Simulation summary

wurtzite ZnO in P63mc (300 K, relaxation-time approximation) was studied in HSE06 (partly with r²SCAN force constants) + Boltzmann transport (3- and 4-phonon and isotope scattering), where its phonon frequency at 10% cumulative lattice thermal conductivity equals 0.82 THz, its phonon frequency at 50% cumulative lattice thermal conductivity equals 2.2 THz and its phonon frequency at 90% cumulative lattice thermal conductivity equals 4.8 THz.
Zn_C in diamond (C) (defects of charge -2 at 1×10²⁰ cm⁻³, 300 K, single-mode relaxation time approximation, no scattering by free electrons or holes) was studied in HSE06 (partly with r²SCAN force constants) + T-matrix and Boltzmann transport (remark: the same calculation in r2SCAN missed its lab check on dopants that give free carriers; from a small supercell, whose images affect the defect strongly), where its phonon frequency at 50% cumulative lattice thermal conductivity equals 5.5 THz and its cutoff phonon mean free path for 50% accumulation of κ_lat equals 880 nm.
Within PBEsol (partly with r²SCAN force constants) + T-matrix and Boltzmann transport, Zr_B in c-BN (defects of charge +1 at 1×10²⁰ cm⁻³, 300 K, single-mode relaxation time approximation, no scattering by free electrons or holes) (remark: the same calculation in r2SCAN missed its lab check on dopants that give free carriers; the defect's scattering is probably a little low; from a small supercell, whose images affect the defect strongly) is found to have a phonon frequency at 50% cumulative lattice thermal conductivity of 12 THz and a cutoff phonon mean free path for 50% accumulation of κ_lat of 74 nm.
Within r²SCAN + T-matrix and Boltzmann transport, Y on Ga's site in zinc-blende GaAs in F-43m (neutral, 1e20 defects/cm³, 300 K, relaxation-time approximation) (remark: this method missed its lab check) is found to have a phonon frequency at 50% cumulative lattice thermal conductivity of 2.2 THz and a cutoff phonon mean free path for 50% accumulation of κ_lat of 89 nm.
Within HSE06 (partly with r²SCAN force constants) + T-matrix and Boltzmann transport, F on O's site in monoclinic ZrO2 in P21/c (threefold O site, charge +1, no free-carrier scattering, 1e20 defects/cm³, 300 K, relaxation-time approximation) (remark: the same calculation in r2SCAN missed its lab check on dopants that give free carriers; the defect's scattering is probably a little low; the host's anharmonic force constants fit less well than usual) is found to have a phonon frequency at 50% cumulative lattice thermal conductivity of 2.8 THz and a cutoff phonon mean free path for 50% accumulation of κ_lat of 32 nm.
Within r²SCAN + T-matrix and Boltzmann transport, H on C's site in 3C-SiC in F-43m (charge +3, no free-carrier scattering, 1e20 defects/cm³, 300 K, relaxation-time approximation) (remark: this method missed its lab check on dopants that give free carriers; the defect's scattering is probably a little low; rough, as an atom is too loosely held to be harmonic) is found to have a phonon frequency at 50% cumulative lattice thermal conductivity of 1.9 THz and a cutoff phonon mean free path for 50% accumulation of κ_lat of 2200 nm.
C on O's site in alpha-Al2O3 in R-3c (charge +4, C relaxed off the site, like an interstitial beside a vacancy, no free-carrier scattering, 1e20 defects/cm³, 300 K, relaxation-time approximation) was studied in r²SCAN + T-matrix and Boltzmann transport (remark: this method missed its lab check on dopants that give free carriers; the defect's scattering is probably a little low), where its phonon frequency at 50% cumulative lattice thermal conductivity equals 3.6 THz and its cutoff phonon mean free path for 50% accumulation of κ_lat equals 77 nm.
Within HSE06 (partly with r²SCAN force constants) + T-matrix and Boltzmann transport, Li_Ga in ZnInGaO4 in R3m (ordered structure, -2 charge state, defect concentration 1×10²⁰ cm⁻³, 300 K, RTA, electron-phonon scattering neglected) (remark: the same calculation in r2SCAN missed its lab check on dopants that give free carriers; the defect's scattering is probably a little low; the real, disordered material conducts heat much less well) is found to have a phonon frequency at 50% cumulative lattice thermal conductivity of 1.6 THz and a cutoff phonon mean free path for 50% accumulation of κ_lat of 190 nm.
Hf_B in c-BP (BTE-RTA, T = 300 K, off-centre Hf with q = +1, n_def = 1 × 10^20 cm^-3, phonon–electron scattering omitted) was studied in HSE06 (partly with r²SCAN force constants) + T-matrix and Boltzmann transport (remark: the same calculation in r2SCAN missed its lab check on dopants that give free carriers; from a small supercell, whose images affect the defect strongly), where its phonon frequency at 50% cumulative lattice thermal conductivity equals 5.8 THz and its cutoff phonon mean free path for 50% accumulation of κ_lat equals 64 nm.
Re_Al in AlN (uncharged defects at 1E20/cm3, 300 K, relaxation-time approx.) was studied in PBEsol (partly with r²SCAN force constants) + T-matrix and Boltzmann transport (remark: the same calculation in r2SCAN missed its lab check), where its phonon frequency at 50% cumulative lattice thermal conductivity equals 6.9 THz and its cutoff phonon mean free path for 50% accumulation of κ_lat equals 38 nm.
Within r²SCAN + T-matrix and Boltzmann transport, Li_i in β-Si3N4 in P6_3/m (defects of charge +1 at 1×10²⁰ cm⁻³, 300 K, single-mode relaxation time approximation, no scattering by free electrons or holes) (remark: this method missed its lab check on dopants that give free carriers; the defect's scattering is probably a little low; this method makes the pure crystal's conductivity far too high; rough, as an atom is too loosely held to be harmonic) is found to have a phonon frequency at 50% cumulative lattice thermal conductivity of 4.8 THz and a cutoff phonon mean free path for 50% accumulation of κ_lat of 250 nm.
Te_Si in Si (1 × 10²⁰ cm⁻³ defects in the +1 charge state, 1 unpaired electron each, at 300 K in the relaxation time approximation, excluding scattering by free carriers) was studied in PBEsol (partly with r²SCAN force constants) + T-matrix and Boltzmann transport (remark: the same calculation in r2SCAN missed its lab check on dopants that give free carriers; leaves out scattering by the defect's spin or reorientation; from a small supercell, whose images affect the defect strongly; sensitive to a small gap between the defect's levels), where its phonon frequency at 50% cumulative lattice thermal conductivity equals 1.4 THz and its cutoff phonon mean free path for 50% accumulation of κ_lat equals 790 nm.
Within r²SCAN + T-matrix and Boltzmann transport, Zr_Al in zinc blende AlP in F-43m (defects of charge +1 at 1×10²⁰ cm⁻³, 300 K, single-mode relaxation time approximation, no scattering by free electrons or holes) (remark: this method missed its lab check on dopants that give free carriers; the defect's scattering is probably a little low) is found to have a phonon frequency at 50% cumulative lattice thermal conductivity of 3.6 THz and a cutoff phonon mean free path for 50% accumulation of κ_lat of 80 nm.
Within r²SCAN + T-matrix and Boltzmann transport, a vacancy on Ga's site in wurtzite GaN in P63mc (charge -3, no free-carrier scattering, 1e20 defects/cm³, 300 K, relaxation-time approximation) (remark: this method missed its lab check on dopants that give free carriers; the defect's scattering is probably a little low; a lower structure may have been missed; this charge state may not be the stable one) is found to have a phonon frequency at 50% cumulative lattice thermal conductivity of 1.8 THz and a cutoff phonon mean free path for 50% accumulation of κ_lat of 890 nm.
P_Ge in Ge (defects of charge +1 at 1×10²⁰ cm⁻³, 300 K, single-mode relaxation time approximation, no scattering by free electrons or holes) was studied in PBEsol (partly with r²SCAN force constants) + T-matrix and Boltzmann transport (remark: the same calculation in r2SCAN missed its lab check on dopants that give free carriers; the host's gap nearly or wholly closes in this functional), where its phonon frequency at 50% cumulative lattice thermal conductivity equals 1.2 THz and its cutoff phonon mean free path for 50% accumulation of κ_lat equals 550 nm.
Within HSE06 (partly with r²SCAN force constants) + Boltzmann transport (3- and 4-phonon and isotope scattering), InAs (RTA, 300 K) is found to have a phonon frequency at 10% cumulative lattice thermal conductivity of 0.41 THz, a phonon frequency at 50% cumulative lattice thermal conductivity of 1.2 THz and a phonon frequency at 90% cumulative lattice thermal conductivity of 2.4 THz.
Within PBEsol (partly with r²SCAN force constants) + T-matrix and Boltzmann transport, As_Ga in GaP (uncharged defects at 1E20/cm3, 300 K, relaxation-time approx.) (remark: the same calculation in r2SCAN missed its lab check; from a small supercell, whose images affect the defect strongly; the force constants are rough) is found to have a phonon frequency at 50% cumulative lattice thermal conductivity of 2.1 THz and a cutoff phonon mean free path for 50% accumulation of κ_lat of 120 nm.
Within r²SCAN + T-matrix and Boltzmann transport, C_Be in wurtzite BeO in P6_3mc (defect charge -4, off-center C resembling an interstitial next to a vacancy, scattering by free carriers excluded, 1e20 defects per cm³, at 300 K within the RTA) (remark: this method missed its lab check on dopants that give free carriers; the defect's scattering is probably a little low) is found to have a phonon frequency at 50% cumulative lattice thermal conductivity of 7.0 THz and a cutoff phonon mean free path for 50% accumulation of κ_lat of 29 nm.
Within PBEsol (partly with r²SCAN force constants) + T-matrix and Boltzmann transport, Hf_Mg in MgO (defects of charge +2 at 1×10²⁰ cm⁻³, 300 K, single-mode relaxation time approximation, no scattering by free electrons or holes) (remark: the same calculation in r2SCAN missed its lab check on dopants that give free carriers; the defect's scattering is probably a little low) is found to have a phonon frequency at 50% cumulative lattice thermal conductivity of 6.7 THz and a cutoff phonon mean free path for 50% accumulation of κ_lat of 20 nm.
Within PBEsol (partly with r²SCAN force constants) + T-matrix and Boltzmann transport, Mg_i in bixbyite In2O3 (defects of charge +2 at 1×10²⁰ cm⁻³, 300 K, single-mode relaxation time approximation, no scattering by free electrons or holes) (remark: the same calculation in r2SCAN missed its lab check on dopants that give free carriers; the defect's scattering is probably a little low) is found to have a phonon frequency at 50% cumulative lattice thermal conductivity of 1.3 THz and a cutoff phonon mean free path for 50% accumulation of κ_lat of 140 nm.
Co_B in zinc blende BAs (within the relaxation time approximation at 300 K, 1 × 10^20 defects per cm^3, each with charge -1 and 3 unpaired electrons, no scattering by free carriers) was studied in HSE06 (partly with r²SCAN force constants) + T-matrix and Boltzmann transport (remark: the same calculation in r2SCAN missed its lab check on dopants that give free carriers; leaves out scattering by the defect's spin or reorientation; from a small supercell, whose images affect the defect strongly), where its phonon frequency at 50% cumulative lattice thermal conductivity equals 3.0 THz and its cutoff phonon mean free path for 50% accumulation of κ_lat equals 230 nm.
C_Sn in rutile SnO2 (neutral, off-site C, vacancy–interstitial-like, defect concentration 1×10²⁰ cm⁻³, 300 K, RTA) was studied in PBEsol (partly with r²SCAN force constants) + T-matrix and Boltzmann transport (remark: the same calculation in r2SCAN missed its lab check), where its phonon frequency at 50% cumulative lattice thermal conductivity equals 2.2 THz and its cutoff phonon mean free path for 50% accumulation of κ_lat equals 36 nm.
Within PBEsol (partly with r²SCAN force constants) + T-matrix and Boltzmann transport, Sn_Si in zinc blende GeSi (ordered structure, neutral defects at 1 × 10²⁰ cm⁻³, 300 K, RTA) (remark: the same calculation in r2SCAN missed its lab check; the real, disordered material conducts heat much less well) is found to have a phonon frequency at 50% cumulative lattice thermal conductivity of 1.4 THz and a cutoff phonon mean free path for 50% accumulation of κ_lat of 510 nm.
Within HSE06 (partly with r²SCAN force constants) + T-matrix and Boltzmann transport, interstitial Al in zinc-blende InP in F-43m (charge +3, no free-carrier scattering, 1e20 defects/cm³, 300 K, relaxation-time approximation) (remark: the same calculation in r2SCAN missed its lab check on dopants that give free carriers; the defect's scattering is probably a little low) is found to have a phonon frequency at 50% cumulative lattice thermal conductivity of 0.94 THz and a cutoff phonon mean free path for 50% accumulation of κ_lat of 880 nm.